DFT results

DFT-PBEsol predicts that Sr2Bi2O7 [C2/m, no. 12] (remark: doubtful) has a hole conductivity effective mass (directional harmonic mean) of 2.542 m_0.
DFT-PBEsol predicts that CsBiS2 [R3m, no. 160] has a theoretical density of 5.676 g/cm^3, a ⟨d_NN⟩ of 2.984 Å, a length of lattice vector a of 4.133 Å, a lattice parameter c of 24.08 Å and a mean distance between the cesium site and the 6 closest atoms of 3.431 Å.
MACE-MPA-0 (machine-learned potential) predicts that ZrSiC2 [Pmm2, no. 25] has a cell volume per atom of 12 A^3/atom.
DFT-r2SCAN predicts that Ca2TiBiO6 [R3, no. 146] has a theoretical density of 5.437 g/cm^3, a ⟨d_NN⟩ of 2.067 Å, a length of lattice vector a of 5.656 Å, a lattice parameter c of 14.32 Å and a mean distance between the titanium site and the 6 closest atoms of 1.989 Å.